Relaxed structures from a DFT study of Si on C's site near the interface of SiO2 on 4H-SiC(1-100)

They can include metastable forms and reference structures, such as a clean host or a free molecule. Learned potentials proposed many of the starting structures, and made any amorphous part.

A periodic cell (C159H8O138Si225), relaxed in HSE06:
530
Lattice="12.3112 10.0772 0 -12.3112 10.0772 0 -0.1149 0.7693 25.09" pbc="T T T"
C -7.713 7.153 0.147
Si -4.681 5.154 0.185
Si 4.486 5.346 0.16
C -4.539 7.057 0.194
C 7.769 7.084 0.201
C 1.501 7.191 0.242
C 4.598 7.237 0.152
H -9.278 10.02 0.176
H 3.044 10.041 0.191
Si -4.685 15.257 0.173
Si 4.534 15.332 0.178
C 1.498 17.26 0.247
Si 1.464 5.305 0.325
Si -1.506 15.291 0.337
Si 1.503 15.373 0.325
Si -1.557 5.119 0.358
C -1.545 7 0.36
C -1.545 17.164 0.363
Si -6.468 12.855 0.934
Si -6.161 7.725 1.038
C -6.291 14.724 1.002
Si 2.956 2.8 1.131
C -3.157 4.534 1.139
Si -9.247 7.753 1.131
Si 3.058 7.78 1.138
Si 6.169 7.781 1.056
C -6.176 9.591 1.128
Si -2.868 12.858 1.068
Si 3.056 12.858 1.136
C 6.085 14.647 1.06
C -3.099 14.687 1.085
Si -0.034 2.646 1.176
Si -3.127 2.692 1.244
C -0.011 4.529 1.191
C 3.016 4.696 1.188
Si -3.066 7.713 1.187
Si -0.022 7.754 1.183
Si 9.223 7.766 1.205
C -9.269 9.622 1.2
C -3.066 9.59 1.155
C -0.053 9.63 1.204
C 3.054 9.641 1.214
C 6.175 9.661 1.17
C 9.197 9.658 1.195
Si 0.059 12.726 1.165
Si 6.111 12.767 1.155
C 0.014 14.621 1.179
C 3.05 14.747 1.196
Si -0.013 17.855 1.193
C -0.069 19.726 1.209
C 1.496 2.087 2.049
Si -7.721 10.277 2.011
Si 4.605 10.283 2.035
C -7.845 12.185 1.983
Si -4.692 12.186 1.988
C 1.575 12.164 2.048
C 4.572 12.179 2.018
C -1.576 2.079 2.088
Si -4.634 10.018 2.08
Si -10.808 10.273 2.051
Si -1.567 10.256 2.092
Si 1.514 10.273 2.057
Si 7.671 10.268 2.103
Si 10.727 10.265 2.109
C -1.469 12.159 2.068
C 7.639 12.161 2.084
Si -6.195 5.208 2.882
Si -3.125 5.202 2.924
Si 6.104 5.223 2.866
C -6.158 7.103 2.855
C -0.02 7.101 2.946
C 3.059 7.146 2.924
C 6.153 7.123 2.853
Si -3.114 15.297 2.909
C -0.019 17.182 2.947
C 3.062 17.215 2.922
Si -0.027 5.2 2.958
Si 3.042 5.259 2.952
C -3.095 7.094 2.951
Si -0.015 15.281 2.953
Si 3.056 15.327 2.956
C -3.095 17.192 2.953
Si -1.567 2.702 3.846
Si 1.511 2.709 3.827
C -4.662 4.589 3.812
C -1.58 4.587 3.825
C 1.514 4.599 3.849
C 4.588 4.604 3.802
Si -4.641 7.69 3.836
Si -1.559 7.731 3.838
Si 1.517 7.749 3.829
Si 7.669 7.737 3.818
Si -7.698 7.753 3.782
Si 4.609 7.756 3.787
C -10.804 9.636 3.828
C -7.707 9.649 3.8
C 1.506 9.637 3.832
C 4.602 9.643 3.814
Si -7.739 12.791 3.787
Si -1.556 12.783 3.833
Si 1.527 12.786 3.826
Si 4.58 12.786 3.808
Si 7.657 12.78 3.841
C -4.661 14.74 3.832
C -1.575 14.67 3.815
C 1.521 14.676 3.848
C 4.593 14.674 3.813
Si -1.557 17.812 3.841
Si 1.521 17.825 3.828
C -4.636 9.555 3.881
C -1.57 9.626 3.854
C 7.674 9.625 3.856
C 10.742 9.623 3.863
Si -4.647 12.875 4.033
Si -0.025 0.185 4.728
C -0.028 2.082 4.719
Si -9.255 10.265 4.699
Si -6.176 10.26 4.709
Si -3.106 10.252 4.738
Si -0.026 10.265 4.726
Si 3.054 10.263 4.706
Si 6.13 10.265 4.716
Si 9.209 10.26 4.741
C -9.263 12.161 4.699
C -6.222 12.16 4.74
C -0.02 12.162 4.715
C 3.053 12.158 4.709
C 6.118 12.157 4.7
C 9.204 12.155 4.726
C -3.075 12.157 4.768
Si -4.649 5.212 5.599
Si -1.572 5.224 5.601
Si 1.508 5.228 5.621
Si 4.593 5.23 5.583
C -7.708 7.125 5.572
C -4.639 7.093 5.609
C -1.562 7.116 5.611
C 1.514 7.122 5.611
C 4.603 7.127 5.574
C 7.671 7.145 5.607
Si -4.649 15.343 5.609
Si -1.571 15.305 5.598
Si 1.51 15.306 5.62
Si 4.593 15.305 5.587
C -1.562 17.196 5.613
C 1.516 17.2 5.61
Si -0.034 2.708 6.489
C -3.101 4.589 6.488
C -0.041 4.598 6.501
C 3.056 4.598 6.495
Si -9.248 7.744 6.482
Si -6.174 7.742 6.477
Si -3.101 7.739 6.495
Si -0.029 7.744 6.504
Si 3.061 7.743 6.484
Si 6.133 7.756 6.481
C -9.259 9.633 6.478
C -6.176 9.63 6.483
C -3.095 9.628 6.508
C -0.029 9.632 6.5
C 3.049 9.632 6.483
C 6.132 9.639 6.487
C 9.219 9.638 6.51
Si -9.267 12.784 6.472
Si -6.203 12.784 6.491
Si -3.082 12.786 6.526
Si -0.03 12.786 6.489
Si 3.047 12.784 6.476
Si 6.125 12.779 6.465
Si 9.213 12.78 6.498
C -6.189 14.676 6.47
C -3.103 14.679 6.489
C -0.04 14.675 6.499
C 3.056 14.675 6.498
C 6.12 14.664 6.471
Si -3.097 17.831 6.498
Si -0.027 17.82 6.504
C -0.026 19.708 6.5
C -7.733 12.156 7.346
C 4.589 12.156 7.331
C -1.557 2.089 7.401
C 1.498 2.081 7.357
Si -10.8 10.263 7.374
Si -7.72 10.26 7.356
Si -4.637 10.263 7.372
Si -1.557 10.266 7.401
Si 1.508 10.263 7.376
Si 4.589 10.263 7.358
Si 7.674 10.266 7.374
Si 10.757 10.269 7.399
C -4.645 12.159 7.36
C -1.547 12.166 7.417
C 1.501 12.158 7.36
C 7.666 12.158 7.356
C -6.167 7.116 8.246
C 6.144 7.121 8.247
Si -6.19 15.306 8.238
Si 6.123 15.301 8.236
Si -3.101 5.227 8.265
Si -0.049 5.227 8.283
Si 3.055 5.224 8.282
C -3.098 7.12 8.271
C -0.037 7.12 8.288
C 3.063 7.118 8.27
Si -3.099 15.31 8.268
Si -0.049 15.304 8.283
Si 3.055 15.301 8.283
C -3.098 17.203 8.271
C -0.036 17.197 8.288
C 3.064 17.196 8.269
Si 1.487 2.698 9.126
C -4.654 4.596 9.096
C 1.49 4.589 9.147
Si -7.688 7.732 9.142
Si 4.622 7.734 9.143
C -7.714 9.616 9.121
C -4.629 9.634 9.144
C 4.597 9.617 9.122
C 7.683 9.636 9.144
Si -7.723 12.783 9.089
Si -4.647 12.787 9.126
Si 1.489 12.775 9.127
Si 4.594 12.783 9.08
Si 7.665 12.786 9.121
C -4.654 14.675 9.096
C 1.49 14.666 9.148
Si -1.558 2.714 9.187
C -1.583 4.606 9.212
C 4.608 4.596 9.169
Si -4.635 7.748 9.15
Si -1.579 7.748 9.185
Si 1.514 7.744 9.152
Si 7.676 7.751 9.151
C -10.808 9.63 9.153
C -1.552 9.638 9.178
C 1.502 9.63 9.155
C 10.76 9.639 9.176
Si -1.552 12.792 9.197
C -1.582 14.684 9.215
C 4.609 14.672 9.167
Si -1.578 17.828 9.185
Si 1.515 17.821 9.151
C -9.262 12.123 9.914
C 3.054 12.124 9.909
Si -9.25 10.227 10.006
Si 3.061 10.228 10.007
Si -6.181 10.265 9.989
Si -3.093 10.275 10.045
Si 6.13 10.266 9.989
Si 9.219 10.276 10.043
C -6.202 12.148 9.957
C 6.111 12.148 9.954
C -3.113 12.159 10.021
C 9.197 12.159 10.018
C -0.013 2.098 10.106
Si -0.021 10.271 10.086
C -0.009 12.175 10.113
Si -0.02 20.349 10.083
Si -4.663 5.235 10.841
Si -4.662 15.313 10.841
Si 1.481 5.236 10.914
C -7.644 7.114 10.926
C -4.63 7.135 10.933
C 1.518 7.126 10.929
C 4.666 7.115 10.928
C 7.681 7.135 10.933
Si 1.481 15.313 10.914
C 1.518 17.203 10.928
Si 4.648 5.221 10.978
Si -1.595 5.258 11.017
C -1.601 7.151 10.991
Si -1.594 15.336 11.02
Si 4.649 15.298 10.976
C -1.6 17.229 10.991
Si -9.278 12.777 11.607
Si 3.035 12.776 11.605
C 3.032 4.588 11.737
Si -6.244 12.754 11.707
Si 6.069 12.754 11.705
C 3.033 14.664 11.735
C -3.192 4.566 11.779
Si 3.11 7.696 11.769
Si -6.135 7.806 11.826
Si -0.031 7.762 11.806
Si 6.176 7.807 11.825
C -9.236 9.568 11.788
C 3.075 9.569 11.788
C -6.172 9.68 11.755
C -3.089 9.698 11.833
C 6.139 9.68 11.754
C 9.222 9.698 11.832
Si -3.101 12.764 11.791
Si 9.21 12.764 11.788
C -6.104 14.626 11.848
C -3.192 14.643 11.781
C 6.207 14.627 11.848
Si -0.029 17.84 11.805
Si 3.111 17.773 11.768
Si -0.013 2.752 11.92
C -0.047 4.649 11.922
Si -3.138 7.821 11.869
C -0.017 9.626 11.882
Si -0.01 12.829 11.925
C -0.045 14.726 11.925
Si -3.137 17.9 11.868
C -0.017 19.704 11.88
C 1.614 2.053 12.649
Si -7.719 10.281 12.642
Si 4.593 10.281 12.642
C -7.798 12.171 12.583
C -4.708 12.2 12.629
C 4.515 12.17 12.581
C 7.604 12.201 12.628
C -1.576 2.088 12.707
Si -10.74 10.224 12.683
Si 1.572 10.222 12.686
Si -4.662 10.334 12.663
Si 7.649 10.335 12.662
C 1.616 12.129 12.651
C -1.575 12.165 12.711
Si -1.549 10.293 12.787
Si 10.763 10.294 12.785
O -3.618 4.943 13.132
O -3.619 15.02 13.134
O 3.278 6.923 13.221
O 3.281 16.999 13.218
O -0.077 7.1 13.305
O -0.074 17.178 13.305
Si 2.983 5.335 13.439
Si 2.987 15.411 13.438
O -5.926 7.507 13.454
O 6.385 7.507 13.452
O -3.342 7.569 13.499
Si -5.159 14.522 13.509
Si 7.153 14.524 13.509
O -3.341 17.646 13.497
Si 0.078 5.506 13.609
Si 0.081 15.585 13.611
H -1.643 2.477 13.732
H -1.643 12.553 13.736
O 2.12 2.526 13.93
O 2.124 12.603 13.93
O -4.998 12.912 13.867
O 7.314 12.913 13.865
H -7.679 9.829 14.047
H 4.633 9.83 14.047
Si -8.552 12.857 14.116
Si 3.763 12.857 14.114
O 1.559 5.248 14.182
O -10.58 9.721 14.214
O -4.702 9.729 14.177
O 1.734 9.715 14.216
O 7.61 9.729 14.176
O 1.563 15.325 14.182
O 3.994 4.404 14.314
Si -4.655 8.103 14.326
Si 7.656 8.102 14.323
O 3.999 14.481 14.312
O -1.49 9.833 14.361
O 10.822 9.833 14.359
O -5.679 5.118 14.846
O -0.925 5.09 14.802
O -5.688 15.194 14.841
O -0.917 15.169 14.808
O -8.118 12.165 15.481
O 4.196 12.165 15.48
O 2.794 7.743 15.746
Si 1.765 9.003 15.662
O 2.795 17.824 15.732
Si 1.765 19.083 15.657
O -4.654 7.83 15.919
O 7.656 7.826 15.915
Si -1.123 9.419 15.888
Si -1.124 19.493 15.885
O 0.239 8.533 15.955
O 0.24 18.61 15.952
O -1.287 3.095 16.445
Si -0.972 4.681 16.365
Si -0.964 14.761 16.371
Si -6.204 15.238 16.367
Si 6.106 15.24 16.369
O -7.238 6.41 16.453
O 5.08 6.413 16.454
O -1.281 13.177 16.453
O -2.355 8.688 16.604
O -2.352 18.753 16.596
O -10.021 10.098 16.744
O 2.291 10.099 16.745
Si -8.327 7.528 16.823
Si 3.993 7.529 16.83
O -0.793 10.702 16.791
O 11.51 10.697 16.794
Si -8.111 12.916 16.915
Si 4.204 12.916 16.914
O -6.826 13.866 16.954
O 5.489 13.865 16.951
O 2.957 3.851 17.105
O 0.453 4.925 17.131
O -2.181 5.443 17.095
O -7.685 9.022 17.085
O 4.631 9.026 17.084
O 2.961 13.929 17.106
O 0.46 15.004 17.14
O -2.172 15.525 17.1
O -4.884 5.272 17.241
Si -3.805 8.356 17.234
Si 8.508 8.351 17.228
O -4.876 15.34 17.227
Si -0.614 2.036 17.464
Si -0.609 12.114 17.469
O 0.934 2.423 17.709
Si -8.715 10.148 17.711
Si 3.6 10.149 17.711
O 0.939 12.501 17.717
Si 1.531 3.924 17.837
Si 1.538 14.001 17.844
O -8.122 11.643 17.921
O 4.192 11.645 17.921
Si -3.516 5.532 18.003
O -4.538 9.633 17.967
O 7.781 9.634 17.955
Si -3.514 15.605 17.999
O 3.27 7.109 18.22
O 3.24 17.188 18.204
O -3.635 7.14 18.327
O -3.641 17.213 18.324
O -1.278 2.148 18.923
O -1.275 12.219 18.927
O -3.444 4.367 19.146
O -3.445 14.437 19.138
O -9.116 9.597 19.182
O 3.201 9.601 19.183
O 1.797 4.334 19.373
O 1.809 14.405 19.382
Si -8.979 8.018 19.544
Si -4.31 10.201 19.504
Si 8.013 10.204 19.49
Si 3.336 8.025 19.557
O -2.739 9.796 19.639
O 9.584 9.792 19.622
O -4.442 11.862 19.786
O 7.881 11.863 19.769
O -7.495 7.762 20.116
O 4.805 7.779 20.17
Si -3.769 13.328 20.308
Si 8.545 13.325 20.306
O -0.623 8.178 20.354
O -0.614 18.248 20.358
Si -1.04 2.171 20.524
O 2.073 7.628 20.452
O -5.316 9.307 20.472
O 7.004 9.322 20.458
Si -1.041 12.248 20.529
O 2.084 17.703 20.464
Si -1.643 19.461 20.744
Si -1.65 9.385 20.754
Si 1.189 4.354 20.867
Si 1.204 14.418 20.878
O 0.18 3.101 21.011
O 0.385 5.757 21.048
Si -6.211 8.044 21.05
O -0.792 10.732 21.05
O 11.526 10.732 21.04
O 0.183 13.174 21.015
O -2.419 2.795 21.084
Si 0.608 7.363 21.066
Si 6.105 8.083 21.073
O -2.42 12.876 21.083
O 0.405 15.825 21.061
Si 0.617 17.433 21.073
O -5.375 6.66 21.218
O 6.932 6.694 21.25
O 7.771 14.248 21.431
O -4.532 14.274 21.424
O 2.409 4.165 21.949
O 9.671 8.982 21.942
O -2.638 8.969 21.955
O 2.426 14.21 21.956
Si -4.522 5.637 22.157
Si -4.511 15.735 22.158
O -3.087 6.419 22.354
O -3.075 16.516 22.364
O -6.85 8.265 22.511
O 5.501 8.378 22.536
O 0.632 7.911 22.572
O 0.625 17.978 22.581
Si -2.943 7.881 23.072
O -9.378 8.961 23.126
O 2.945 8.974 23.106
Si -2.937 17.984 23.075
Si 2.703 4.534 23.496
Si 2.747 14.571 23.501
Si 1.421 8.796 23.646
Si -7.837 8.881 23.604
Si 4.476 8.963 23.614
O -5.005 5.461 23.71
O -11.547 10.303 23.703
O 0.804 10.311 23.697
O -7.308 10.425 23.698
O 4.967 10.524 23.747
O -4.998 15.541 23.706
Si 1.406 18.87 23.655
O 4.049 5.452 23.756
O 4.104 15.467 23.762
O 1.422 5.445 23.912
O -4.313 8.248 23.915
O 8.003 8.247 23.918
O -1.774 10.88 23.9
O 7.651 10.981 23.879
O 10.494 10.955 23.91
O -4.653 11.075 23.913
O 1.475 15.498 23.92
H -1.624 5.451 24.044
O -1.664 8.077 24.047
H -1.549 15.641 24.018
O -1.666 18.243 24.051
Si -6.169 11.192 24.541
Si -0.329 1.041 24.581
O 2.802 3.292 24.574
Si -0.298 11.104 24.577
Si 6.178 11.206 24.57
Si -3.188 11.292 24.601
Si 9.072 11.289 24.62
O -6.588 12.777 24.603
O 2.866 13.332 24.583
O -2.99 12.922 24.685
O -0.103 2.658 24.785
O -0.046 12.719 24.781
O 5.972 12.811 24.765
O 9.079 12.907 24.833
